First-principles data

[HISS] Ga vacancy near the interface of Al2O3 on In0.5Ga0.5As(001) with As surface termination, 8.4 Å toward the In0.5Ga0.5As interior from interface 2, at the lower, As-terminated (001) face of In0.5Ga0.5As against Al2O3, 4 As neighbour shell (remark: one site in one model; the defect moves or rebonds away from this site; the same calculation in HSE06 missed its lab check): effective correlation energy U (negative for negative-U behavior), charge state -1 = -0.29 eV
[PBE0-D3(BJ)//ωB97X-D3(BJ)] the reactant complex of the gas-phase ligand exchange ScBr3 + SiF4 → ScBr2F + SiBrF3, singlet (remark: not checked against measurements): ΔH_298 with respect to the isolated reactants = -47.8 kJ/mol
[r²SCAN] Al3Ni2(10-10) (P-3m1, No. 164), D513 structure, 17.3 Å slab, relaxed in the 1×1 cell, cut between atomic planes 1.16 Å apart, with Al outermost on one side and Ni and Al on the other, on the side cut with Al outermost, for the outermost Al atom: z − z_bulk (z along the outward surface normal) = -0.07 Å, displacement parallel to the surface from the ideal bulk site = 0.31 Å, net Bader charge = 1.26 e, shortest Al-Ni interatomic distance = 2.289 Å
[DD-RSH-CAM] ordered AlSb0.75As0.25 (P-43m, No. 215), N_Sb defect, ordered alloy (remark: a further charge may be stable): sole stable charge state = 0.00 e
[harmonic transition-state theory on rev-vdW-DF2] reaction RuO(cymene)* → Ru(cymene)* + O* on Ru(10-15) precovered with 8.9 O per nm², 1.69 nm² cell, cymene: p-cymene (remark: this method missed its lab check on clean surfaces' barriers; the layer rearranges into a higher form than its reference, and a lower one may exist; the layer has a lower arrangement that the search missed; the search may have missed a lower arrangement of the layer): log10 of the forward rate constant in s⁻¹ at 200 °C = 10.3, log10 of the forward rate constant in s⁻¹ at 300 °C = 10.7, log10 of the forward rate constant in s⁻¹ at 400 °C = 11.0
[LAK on r2SCAN geometries] amorphous indium zinc oxide with an atomic In:Zn ratio of 1:2, O atom (bonded to 2 In and 2 Zn; 3.46 Å from the defect) at an O vacancy (charge 0; the missing O was bonded to 2 In and 2 Zn; nearest metals In at 1.7 Å, Zn at 2.1 Å, Zn at 2.4 Å, In at 2.6 Å and Zn at 3.2 Å) (remark: such values missed their lab check; a learned potential made the glass; it may ionize in a larger cell): ¹⁷O NMR quadrupolar coupling parameter C_Q = 1.63 MHz
[ωB97M-V/C-PCM//B3LYP-D4] neutral hydrolysis in water of the Si–C linkage in SiF3–C2H5 (cluster model of a low-k film as made or after plasma exposure), associative route in pure H₂O, 3 explicit waters in addition to the reactants (remark: this method missed its lab check; in ωB97M-V/SMD it lies below a neighboring minimum, so is no barrier from that side): Gibbs free energy of the first transition state (Si-O bond formation) relative to the separated reactants at 25 °C = 36.8 kJ/mol
[HSE06] HfZrO4 (Pc), La on Zr's site next to W on Hf's site, polar orthorhombic phase, Hf and Zr in alternate (001) planes, charge -1, spin 1, about C1 symmetry, nucleus: W with 7 O at 1.93 to 2.26 Å, part of the defect and with the most spin (remark: transition-metal guests' couplings missed their lab check; much of the isotropic part may be the PAW potential's error; the PAW potential made test molecules' isotropic parts too large; the orbital term is left out, and may be large; the isotropic part lacks core polarization; in a test radical the isotropic part was over 25% off the all-electron value): ¹⁸³W A-tensor principal component with the smallest absolute value = -160 MHz, ¹⁸³W hyperfine tensor principal value of intermediate magnitude = -185 MHz, tungsten-183 hyperfine interaction tensor eigenvalue of greatest magnitude = -192 MHz